Simulation summary

Compound; Space group; System; Theory; Remark; Result
(101)-oriented alpha-cristobalite SiO2 with 4.9 Q3 Si-OH surface sites per nm²; -; band of the O-H stretch of OH bonded to Si (2 modes per cell) at the reacting site before the step O-H* + HfCp(NMe2)3 → O-Hf(C5H5)(NMe2)2* + HNMe2, slab model with a cell area of 1.6 nm²; rev-vdW-DF2; not checked against measurements; IR intensity per cell with the field normal to the surface 5.0 km/mol
amorphous InGaZnO4 (a-InGaZnO4); -; "H atom (neighbours Zn at 1.58 Å (which has 4 O), Zn at 1.90 Å (4 O); nearest O at 2.32 and 2.70 Å) at an O vacancy holding one H (charge -1; as H on metal; the missing O was bonded to 1 In and 3 Zn; nearest metals In at 1.4 Å, Zn at 2.2 Å, Zn at 2.4 Å, Zn at 3.0 Å and In at 3.2 Å)"; LAK on r2SCAN geometries; "such values missed their lab check, which had only other elements; a learned potential made the glass; metals trap two of the electrons, and in HSE06 such forms are almost never as stable as charge +1; includes a lasting rearrangement of the glass"; "²H quadrupolar coupling constant (C_Q) 0.078 MHz; asymmetry parameter of the nuclear quadrupole interaction 0.13"
polar o-phase (Pca21) HfO2 (100) film with 6 layers of metal ions and vacuum on both sides; -; polar c direction, nothing adsorbed, each 51 Å² 1×2 cell with 1 O vacancy and 2 La in place of Hf, La in the second cation plane from the top; PBEsol on r2SCAN+rVV10 geometries; "the same calculation in r2SCAN+rVV10 missed its lab check; includes a move of the O vacancy to the surface; the doped film is only metastable with the dopants in the middle"; dopant segregation energy (mid-film reference, negative when segregation is favored) -0.460 eV per La
H-adsorbed Rh(111) (θ = 12.1 H/nm², initially adsorbate-free surface); -; in-plane supercell area: 0.75 nm2; rev-vdW-DF2//r2SCAN+rVV10; "its electronic state is in doubt; r2SCAN+rVV10 missed its lab check on level shifts; r2SCAN+rVV10's magnetism here may be an artefact"; "work function 5.42 eV; Φ(modified) − Φ(unmodified) -0.02 eV"
bare Ru(0001) surface; -; "reaction MoCl4* → MoCl3* + Cl* (further dissociation; following MoCl5 → MoCl4* + Cl*; the grafted Mo is bonded to one Ru of the surface), 1.01 nm² simulation cell"; r2SCAN+rVV10; -; zero-point energy correction to the activation energy -0.02 eV
β-gallium oxide; -; pair made of Ga-site Ge and the Ga vacancy, charge -1, spin 1/2, on the Ga site with 4 O at a mean 1.84 Å and the Ga site with 4 O at a mean 1.84 Å, about Cs symmetry, nucleus: O with 3 Ga at 2.01 to 2.07 Å, with the most spin; HSE06 hybrid DFT; this charge is never the stable one; integrated p spin density inside the atomic PAW sphere 0.693 electrons
(100)-oriented LiF surface; -; reaction Li* + F* + Al(CH3)3(g) → Li vacancy + Li(CH3)(g) + AlF(CH3)2(g) at a top Li atom (originally bonded to 5 F), in-plane supercell area: 1.18 nm2; r2SCAN+rVV10; this method missed its lab check on which materials etch; ΔE_rxn per atom removed (overall reaction) 4.66 eV
transition state of the gas-phase reaction Ru(EtCp)(dmpd) + Si(NH2)4 → Ru(NHSi(NH2)3)(EtCp) + Hdmpd; -; "singlet path; second reactant: a molecular model of an amino group; surface modeled: silicon nitride; Hdmpd: 2,4-dimethyl-1,3-pentadiene, dmpd: 2,4-dimethylpentadienyl"; ωB97X-D3(BJ); -; "H-C distance (forming bond) 1.32 Å; Mayer bond order of the forming H-C bond 0.62"
the reaction Mo(CH2CHCH2)(CO)2* → Mo(CO)2* + CH2CHCH2* on Mo(321); -; -; harmonic transition-state theory on rev-vdW-DF2; "this method missed its lab check on barriers; the barrier may be far too high, as the path may not begin at the reactant's lowest pose; DFT didn't follow the whole path"; "log₁₀ of the forward rate constant kf (s⁻¹) at 200 °C 3.6; log₁₀ of the forward rate constant kf (s⁻¹) at 300 °C 5.2; log₁₀ of the forward rate constant kf (s⁻¹) at 400 °C 6.4; log₁₀(k_−1/s⁻¹), reverse step, per site with θ = 1 for each reacting adsorbate, T = 300 °C 3.4"
antiferroelectric lead zirconate; -; Pb-site Sn, Wyckoff site 4g, coordinated by 4 O atoms, average bond length 2.50 Å; r2SCAN meta-GGA; -; "dNN(Sn–O) at q = +2 1.98 Å; displacement of Sn from the lattice site in charge state +2 0.55 Å; dNN(Sn–O) at q = 0 2.20 Å; displacement of Sn from the lattice site in charge state 0 0.23 Å; dNN(Sn–O) at q = -2 2.20 Å; displacement of Sn from the lattice site in charge state -2 0.28 Å"
Pca2_1 Hf0.5Zr0.5O2:(La,Al) with 3.12% La and 3.12% Al on the cation sublattice and 1.56% charge-compensating V_O on the O sublattice; -; fully relaxed, one Hf15Zr15LaAlO63 SQS, uniform shift-across (SA) switching path through Pbcm, O passing through the cation planes; HSE06 on r2SCAN+rVV10 geometries; -; theoretical band-gap energy (at the transition state) 5.0 eV
(0001)-cut slab of B4 (wurtzite, P63mc) AlN with 6 cationic layers and vacuum on both sides; -; 2×2 slab, F⁻ on the positive side and H⁺ on the negative side, each at a coverage of 3 per 33 Å²; LDA on r2SCAN+rVV10 geometries; "not checked against measurements; sensitive to the arrangement of H"; vacuum level on the side the polarization points toward minus that on the opposite side 5.31 eV
MoO adsorbed on Si-terminated Mo3Si(110); -; -; rev-vdW-DF2; -; "shortest bond between an Mo atom of the adsorbate and an Mo atom of the surface 2.42 Å; nearest surface Si distance from adsorbate Mo 2.54 Å; nearest surface Si distance from adsorbate O 1.72 Å; d_Mo–O of the adsorbed species 1.92 Å"
the aqueous half-reaction [Cr(OH)2(H2O)4]⁺ + H⁺ + e⁻ ⇌ [Cr(OH)(H2O)4]⁺ + H2O; -; -; r2SCAN-D4/SMD//B3LYP-D4 with 12 explicit outer waters; the method's mean absolute error on like measurements is 0.30 V; E°_red (vs. SHE) -0.85 V
gaseous TaCl4(OSiMe3); -; name: tetrachloro(trimethylsiloxo)tantalum; PBE0-D3(BJ)//ωB97X-D3(BJ); not checked against measurements; "vertical ionization potential 10.13 eV; IP_ad (cation is a complex of weakly interacting fragments) 9.21 eV; electron affinity (vertical) 1.74 eV; AEA 2.03 eV; anion vertical detachment energy 2.42 eV"
AlI3(ads) → AlI2(ads) + I(ads) on RhAl(110) with mixed Al/Rh termination; -; -; r2SCAN+rVV10//rev-vdW-DF2; "this method puts whole depositions too far uphill; a pose with a barely broken bond is lower"; ΔrE for separately adsorbed species -0.33 eV
Si–N bond cleavage by aqueous HF2⁻ in the silicon nitride cluster model Si(NH2)3-NHSi(NH2)3; -; 3 additional explicit water molecules, 1 M etchant, associative mechanism; LC-ωPBE-D3(BJ)/SMD//B3LYP-D4; this method missed its lab check; "G_rel of the 4th TS (Si–N bond-breaking step, 25 °C, separated reactants as reference) 14.8 kJ/mol; Gibbs free energy of the product complex relative to the separated reactants at 25 °C -46.6 kJ/mol"
H-Si(100) surface (2×1, 1 H on each dimer atom); -; "etch step (*Si)2(*SiH)SiH + F2(g) → (*Si)(*SiH)SiHF + *SiF (F2 breaking the Si-Si back bond; biaxially strained by +2%), lateral cell size: 1.23 nm²"; r2SCAN+rVV10; -; dipole moment change Δμz per cell (z pointing out of the surface, after minus before the step, any volatile product removed) -0.19 e Å
polar orthorhombic (Pca21) ZrO2 with Sr on 3.12% of the cation sites and compensating vacancies on 1.56% of the O sites; -; (001) film at -2% biaxial strain, one quasi-random Zr31SrO63 cell, single domain, axis 1 the long one and 3 along the polarization as counted from fluorite; r2SCAN+rVV10; not checked against measurements; "stiffness matrix element C11 421 GPa; stiffness matrix element C22 361 GPa; stiffness matrix element C33 384 GPa; stiffness matrix element C23 135 GPa; stiffness matrix element C13 133 GPa; stiffness matrix element C12 186 GPa"
isolated W adatom on two pseudomorphic Nb layers grown on W(110); -; -; transition-state theory on PBEsol with r2SCAN+rVV10's prefactor; "not checked against measurements; the added element's arrangement is assumed"; "rate constant k_hop(25 °C) per path, easiest direction 400000 s⁻¹; rate constant k_hop(100 °C) per path, easiest direction 8.3e+06 s⁻¹; rate constant k_hop(250 °C) per path, easiest direction 2.6e+08 s⁻¹; rate constant k_hop(400 °C) per path, easiest direction 1.8e+09 s⁻¹"
gas-phase dissociative ionization e⁻ + SnH2(OMe) → SnH(OMe) + H⁺ + 2 e⁻; -; -; ωB97M-V//ωB97X-D3(BJ); not checked against measurements; thermochemical threshold Eth(0 K) 14.94 eV
the Σ5 (310)[001] symmetric tilt grain boundary in rock-salt TiC; -; -; r2SCAN + Landauer transport; "this method missed its lab check on pure metals' clean boundaries; may not be converged"; "specific resistance 25.5 fΩ m²; R̄ 88.9 %; specific Landauer conductance (per unit area) 0.03492 ×10¹⁵ S/m²"
anatase titanium dioxide; I4_1/amd, No. 141; O-site N, charge -1, C2v symmetry, local vibrational mode: the only one; RPBE at r2SCAN's lattice; "its lab check passed, but had no case like this; may lie within the host's longitudinal optical band"; harmonic frequency 900 1/cm
CH2OH_ads on platinum (111); -; -; rev-vdW-DF2; -; "nearest surface Pt distance from adsorbate C 2.09 Å; d_C–H of the adsorbed species 1.10 Å; d_C–O of the adsorbed species 1.38 Å; d_O–H of the adsorbed species 0.98 Å"
gas-phase electron-impact dissociative ionization e + WHF5 → WHF4⁺ + F + 2e; -; -; r2SCAN-D4//ωB97X-D3(BJ); not checked against measurements; thermochemical threshold Eth(0 K) 13.36 eV
an O vacancy with added 2 H near the interface of orthorhombic Hf0.5Zr0.5O2(100) on amorphous SiO2; -; 0.7 Å into the orthorhombic Hf0.5Zr0.5O2 from interface 1; HSE06 hybrid DFT; "one site in one model; the passivant doesn't stay bonded at the defect; its depth differs with its charge; not checked against measurements"; binding energy (positive if bound) relative to 2 separate atoms of interstitial H 6.2 Å into the orthorhombic Hf0.5Zr0.5O2 (Fermi level at the VBM of orthorhombic Hf0.5Zr0.5O2) 0.39 eV
bilayer of a-HfO2 on top of a-Al2O3; -; "O atom (bonded to 3 Hf at 1.97 to 2.17 Å; 2.1 Å from the defect's centre; 2.2 Å into the amorphous HfO2 from the interface) at an O vacancy (charge 0; 4.1 Å into the amorphous HfO2 from the interface) in a stack"; r2SCAN ΔSCF on HSE06 geometries; "atoms' shifts narrowly missed their lab check; one small model of the interface"; O 1s BE shift (reference: mean peak position inside the amorphous HfO2, defect absent) 0.38 eV
TlCu2Se2; I4/mmm, No. 139; at the r2SCAN equilibrium geometry; LAK; -; "ballistic conductance per unit area across the (001) plane 0.150 ×10¹⁵ S/m²; ballistic conductance per unit area across the (100) plane 0.387 ×10¹⁵ S/m²; ballistic conductance per unit area across the (110) plane 0.381 ×10¹⁵ S/m²; ballistic conductance per unit area across the (101) plane 0.376 ×10¹⁵ S/m²; ballistic conductance per unit area across the (111) plane 0.377 ×10¹⁵ S/m²"
GeH4 adsorbed on bare Cu(111); -; coverage 1.14 per nm², intact; rev-vdW-DF2; at best metastable, as a reacted form is lower in r2SCAN+rVV10; minimum H-Cu distance between adsorbate H and surface Cu 1.84 Å
LuCuSn; P6_3mc, No. 186; at the r2SCAN equilibrium geometry; LAK + Boltzmann transport with a constant mean free path; not checked against measurements; "[ρ(B) − ρ(0)]/ρ(0) (orbital, B ⊥ J, mean of three axes, Bλ = 100 T nm) 0.93 %; [ρ(B) − ρ(0)]/ρ(0) (orbital, B ⊥ J, mean of three axes, Bλ = 1000 T nm) 64 %; orbital Δρ∥/ρ0 averaged over three axes at Bℓ = 100 T·nm 0.14 %; orbital Δρ∥/ρ0 averaged over three axes at Bℓ = 1000 T·nm 5.0 %"
2H-MoSe2:P (P63/mmc, 6.25% Se-site substitution, [P] = 2.0×10²¹ cm⁻³); -; neutral dopants periodically arranged in the layered bulk, cell fixed to the undoped r2SCAN+rVV10 one, spin-orbit interaction omitted; LAK on r2SCAN+rVV10 geometries; "not checked against measurements; one dopant per cell can't show mixed charge states"; free holes per dopant 1
a-HfO2 functionalized with OH at 6.7 groups/nm²; -; "C atom (in CH2O; bonded to 2 H and O, and to O of the surface) of reacted HCHO (turned into CH3O2 (with OH from the slab, on Hf)), surface coverage 0.84 nm⁻²"; PBEsol ΔSCF on r2SCAN+rVV10 geometries; "not checked against measurements; one small patch, and a learned potential made the glass; other products may be lower"; C 1s binding energy shift relative to C bonded to 2 H and O in gas-phase HCHO -2.77 eV